Simulation summary

When the SiCl$_2$ adsorption complex on OH-covered amorphous Al$_2$O$_3$, with 7.2 OH groups/nm² (intact molecule, surface coverage 0.90 nm^-2) is calculated with r2SCAN+rVV10 (remark: one small patch, and a learned potential made the glass; the surface is metastable, as it has a lower form; at best metastable, as a reacted form is lower in r2SCAN+rVV10; a bond of the surface opens), the shortest Si-O bond length between adsorbate and surface is 1.81 Å, the min. d(H···Cl), H-bond with surface O-H as the donor is 2.45 Å and the largest Δr(Si–Cl) upon adsorption is 0.130 Å.